[optB88-vdW on rev-vdW-DF2 geometries] clean AlN(10-10) surface, ordered monolayer of the phosphonic acid C10H6F17O3P (R-PO(OH)2 → RPO3H* + H*, R = 1H,1H,2H,2H-perfluorodecyl, H* on a surface anion), 2.59 molecules/nm², 2 per cell (remark: this kind of calculation missed its lab check; such changes were mostly too negative; protons moved, so the layer isn't quite the equation's product): change in work function on coating (the step in the vacuum level, with no band bending) = 2.22 eV